First-principles data

Ga₃P₂As (112̄0) surface (space group P3m1), 7.8 Å thick / PBEsol+D3 / ionisation energy: 5.24 eV
CsNC (space group Amm2), (010) surface, 17.2 Å film / PBEsol / ionisation energy: 5.70 eV